Computed values

Within HSE06, Pb replacing Al in Al2SbAs in P-4m2 (chemically ordered alloy) is found to have a Pb–As nearest-neighbour bond length for charge +1 of 2.70 Å, a displacement of Pb from the lattice site in charge state +1 of 0.04 Å, a Pb–As nearest-neighbour bond length for charge 0 of 2.79 Å and a displacement of Pb from the lattice site in charge state 0 of 0.14 Å. Within optB88-vdW//rev-vdW-DF2, atomic I adsorbed on Si-terminated TaSi2(10-12) precovered with 7.9 Br per nm² (1.53 nm² cell) (remark: the same calculation in rev-vdW-DF2 missed its lab check on clean surfaces; the surface itself rearranges; the layer rearranges into a higher form than its reference, and a lower one may exist; an adsorbed state may be short-lived; the layer has a lower arrangement that the search missed; may include a further rebuilding of the surface) is found to have an adsorption energy E_ads (negative = bound) of -1.71 eV and an adsorption energy relative to that on the clean surface (positive = destabilized) of 1.04 eV. A N-on-B antisite defect in h-boron nitride in P6_3/mmc (at the measured lattice, charge +1, spin 1/2, about D3h symmetry, nucleus: B with 3 N at 1.45 Å, 3.63 Å from the atom with the most spin, mean of 6 alike) was studied in PBEsol on HSE06 geometries, where its isotropic ¹¹B hyperfine coupling constant equals 0.02 MHz, its dipolar hyperfine coupling T of ¹¹B (A∥ = a_iso + 2T) equals 0.38 MHz, its boron-11 quadrupole coupling constant (QCC) equals 3.44 MHz and its net unpaired spin inside the atomic Voronoi polyhedron equals 0.001 electrons. Within optB86b-vdW on r²SCAN geometries, In on N's site in TaN in P-6m2 (rich limits set by the pure elements or spontaneous vacancies, ignoring other compounds) (remark: not checked against measurements; may not be converged with the cell's size) is found to have a defect formation energy of dissolved In, Ta-rich chemical potentials, bulk In reference of 10.72 eV and a defect formation energy of dissolved In, N-rich chemical potentials, bulk In reference of 13.38 eV. Within r²SCAN+rVV10//rev-vdW-DF2, acetylacetonate dissociation into CH3CCHC(CH3)O and O on the Co/Si-terminated (110) surface of CoSi2 (acac: acetylacetonate) (remark: not checked against measurements) is found to have a reaction energy for separately adsorbed reactants and products of -1.37 eV. the decomposition of CH3CH2I* to CH2CH2I* + H* on the (0001) surface of ruthenium precovered with ethylbenzene at 1.3 molecules per square nanometer (1.59 nm² cell, PhEt: ethylbenzene) was studied in rev-vdW-DF2 (remark: this method missed its lab check on clean surfaces' barriers; a reactant or product has no intact minimum; the clean surface's cell may differ in width; the clean surface's value is doubtful; further bonds break past the saddle), where its transition-state energy relative to that on the clean surface, both referenced to the gas phase equals 0.23 eV. Ru in place of Al at the Σ = 7 (321) symmetric tilt grain boundary (tilt axis [-111]) in CsCl-type NiAl (1 solute atom per 0.92 nm²) was studied in RPBE (remark: not checked against measurements), where its Δ(2γ_int) per solute atom in the Rice-Wang model, solute at its most stable site on either fracture surface (negative = embrittling) equals 0.29 eV. Within HISS, an O monovacancy near the interface of Al2O3-capped, In-terminated InP(001) (2.5 Å into the amorphous Al2O3 from interface 1, the upper cation-terminated (001) face of InP against Al2O3, at a site bonded to 3 Al) (remark: one site in one model; shallow levels aren't counted; includes a wider rearrangement of the stack; a lower structure may be missing) is found to have a sole stable charge state within the InP band gap of 2 e. One N2 molecule in amorphous TiO2 (at one cell's lowest site, centred 1.77 Å from the nearest atom of the undisturbed glass, closest contact N to O 2.40 Å) was studied in r²SCAN+rVV10 (remark: not checked against measurements; a learned potential made the glass; bonds of the glass change), where its ΔE_sol (free gas → dissolved state, negative if exothermic) equals 0.77 eV and its zero-point correction to the dissolution energy equals 0.06 eV. Within r²SCAN molecular dynamics, one impact of a neutral 25 eV Ar atom on ML WSe2 (incidence along the surface normal, lateral distance 1.12 Å to an Se at the top and 1.16 Å to a W 1.7 Å below the top, slab temperature 0 K) (remark: one trajectory, not a mean) is found to have a residual kinetic energy of the retained atoms when the run ends at 495 fs of 7.41 eV, a final potential energy gain after 495 fs of 8.61 eV and an accumulated damping loss E_damp to the surrounding solid at the last time step (t = 495 fs) of 2.68 eV. An O atom (bonded to 1 In and 3 Zn; 3.11 Å from the defect) at interstitial H (charge -1; as a hydroxyl; nearest metals Zn at 2.2 Å, Zn at 2.4 Å, In at 2.5 Å, Zn at 2.7 Å and In at 2.7 Å) in amorphous 5:1:6 indium-gallium-zinc oxide was studied in r²SCAN (remark: such values missed their lab check; a learned potential made the glass; it may ionize in a larger cell; metals trap two of the electrons, and in HSE06 such forms are almost never as stable as charge +1; the sign means little, as η is near 1), where its electric quadrupole coupling constant C_Q of the O-17 nucleus equals -3.44 MHz and its ηQ equals 0.92. Within r²SCAN, the complex formed by a C substitutional and an In substitutional in diamond-cubic germanium in Fd-3m (at the measured lattice, charge -1, C3v symmetry, local vibrational mode: the 2nd highest of 2, mainly a stretch of In-C) is found to have a harmonic vibrational frequency shift on substituting ¹³C for the defect's ¹²C of -19.2 cm⁻¹. Within rev-vdW-DF2//r²SCAN+rVV10, InMe3 adsorbed on bare α-Al2O3(1-102) (non-dissociative adsorption, θ = 0.82 nm⁻²) (remark: not checked against measurements) is found to have an adsorption energy (negative if bound) of -1.49 eV. Within LAK on r²SCAN geometries, a Ga atom (neighbours O at 1.85 and 1.88 Å; H at 1.71 Å; nearest metal Ga at 3.01 Å; 1.71 Å from the defect) with the most spin in its sphere at an O vacancy holding one H (charge 0; as H on metal; the missing O was bonded to 3 Ga; nearest metals Ga at 1.9 Å, Ga at 2.2 Å, Ga at 2.3 Å, Ga at 3.0 Å and Ga at 3.5 Å) in Ga2O3 in the amorphous phase (remark: not checked against measurements; a learned potential made the glass; the isotropic part lacks core polarization; this form is never the stable one in HSE06) is found to have a Fermi contact term of the ⁶⁹Ga nucleus of 4495 MHz, a ⁶⁹Ga principal HFCC (smallest in magnitude) of 4413 MHz, a principal value of A(⁶⁹Ga) with the second-largest magnitude of 4413 MHz and a largest-magnitude ⁶⁹Ga A-tensor principal component of 4660 MHz. Within r²SCAN+rVV10, tetragonal HfO2 (P42/nmc) doped with carbon on 1.56% of the anion sites, charge-balanced by oxygen vacancies on 1.56% of the O sites (no external stress, supercell composition Hf32CO62) (remark: the tetragonal cell is distorted, and is tetragonal only on average; the cell is held, and may deform if free; the atoms moved further after the cell was relaxed, which leaves some stress) is found to have an average Born effective charge of Hf of 5.19 e, an average Born effective charge of O of -2.63 e and an average Born effective charge of C of -3.34 e. the reactant complex of the gas-phase abstraction Hf(N(CH3)2)3Cp + H → Hf(CH3NCH2)(N(CH3)2)2Cp + H2 (doublet) was studied in ωB97X-D3(BJ), where its summed atomic spin populations Σρ_spin of the reactant 1 fragment equals 0.76.